## H_i in a-In-Si-O (In:Si = 14:1), Fermi level at the conduction band edge, relative to ½H2
DFT-r2SCAN results
remark: a learned potential made the glass; not checked against measurements
σ(E_f) at the most stable site across samples, q = +1: 0.12 eV
between-sample standard deviation of the formation energy at the energetically most favorable site for charge -1, with the -1 state restricted to the hydride: 0.30 eV